Calculated properties

SiH(CH3)3/Mo(110) with 2.3 acac nm⁻² preadsorbed, 1.75 nm² cell, acac: acetylacetonate by r2SCAN+rVV10//rev-vdW-DF2 (remark: the same calculation in rev-vdW-DF2 missed its lab check on clean surfaces; an adsorbed state may be short-lived; it may split as it lands; the layer has a lower arrangement that the search missed; the clean surface's cell may differ in width) => adsorption energy penalty vs. the clean surface (positive = weaker binding) 0.08 eV
α-cristobalite SiO2(101) at a single-silanol coverage of 4.9 groups/nm², etch step (*NH)2(*O)SiF + HF(g) + HF(g) → (*NH)2SiF2 + *OH + HF(g) (HF breaking the Si-O back bond, with a second HF as the proton's relay; NH in place of two of the site's O neighbours), 1.63 nm² supercell by rev-vdW-DF2//r2SCAN+rVV10 (remark: not checked against measurements) => total adsorption energy of the two co-adsorbed reactants (negative for exothermic adsorption) -1.34 eV, E_rxn (non-interacting products minus non-interacting reactants) 0.03 eV, ΔEr for the most favorable site identified (isolated reactants → isolated products) -0.17 eV, energy change on forming the adsorbed products from the separated reactants -0.46 eV
monoclinic zirconium(IV) oxide, point defect As_Zr, net spin moment: 1 μB for charge 0, 0 μB for charge -1 by HISS + one-dimensional multiphonon theory with HSE06 coupling (remark: one charge is never the lowest (negative U); the host also self-traps holes; other routes probably dominate; such values missed their lab check badly, and real capture can be far faster) => direct multiphonon hole capture cross-section at 300 K, charge state -1 9.8e-18 cm²
HI_ads → H_ads + I_ads on Mo5Si3(110), Si-terminated by harmonic transition-state theory on RPBE//rev-vdW-DF2 => log₁₀(k_−1/s⁻¹), reverse step, per site with θ = 1 for each reacting adsorbate, T = 300 °C -4.7, log10 of the reaction probability per gas-surface collision at 300 °C -4.6
amorphous In-Ga-Zn oxide (In:Ga:Zn = 1:3:2), Zn atom (neighbours O at 1.91, 1.93 and 2.02 Å; H at 1.82 Å; nearest metal Zn at 3.00 Å; 1.82 Å from the defect) at interstitial H (charge -1; as H on metal; nearest metals Zn at 1.8 Å, In at 2.0 Å, Zn at 2.0 Å, Ga at 3.1 Å and Zn at 3.6 Å) by LAK ΔSCF on r2SCAN geometries (remark: not checked against measurements; a learned potential made the glass; usually not the lowest form at this charge; includes a lasting rearrangement of the glass; without the cell's charged background, about 0.2 eV higher per unit of positive charge) => Zn 2p binding energy relative to the average for zinc in the defect-free film 0.05 eV
regular Si-O bond near the interface of amorphous SiO2 on β-Ga2O3(-201), 1.7 Å into the amorphous SiO2 from interface 1, total charge 0, reaction: Si-O + H2 → Si-H + H-O by HISS (remark: one path at one site in one model; the bonds that change differ from those named; an end point may not be fully relaxed; more than one step, with one saddle converged; the reactants have a lower arrangement; not checked against measurements) => forward reaction barrier 1.20 eV
hexagonal lanthanum sesquioxide in P-3m1, No. 164, point defect C_O, net spin moment: 2 μB for charge 0, 1 μB for charge -1 by HISS (remark: such values missed their lab check) => emission FWHM at 0 K for electron capture in charge state 0 0.42 eV
copper in Fm-3m, No. 225, (100) cleavage through a layer of substitutional Ir on Cu sites, Γ_Ir = 3.92 nm⁻² (1 per 4 primitive 2D cells), cell charge q = 0, cleaved between atomic planes spaced by 1.79 Å by r²SCAN => decohesion energy without relaxation at a separation of 0.25 Å beyond the equilibrium interplanar spacing 0.308 J/m², decohesion energy without relaxation at a separation of 0.45 Å beyond the equilibrium interplanar spacing 0.786 J/m², decohesion energy without relaxation at a separation of 0.56 Å beyond the equilibrium interplanar spacing 1.078 J/m², decohesion energy without relaxation at a separation of 0.65 Å beyond the equilibrium interplanar spacing 1.318 J/m², decohesion energy without relaxation at a separation of 0.9 Å beyond the equilibrium interplanar spacing 1.941 J/m², decohesion energy without relaxation at a separation of 1.4 Å beyond the equilibrium interplanar spacing 2.856 J/m²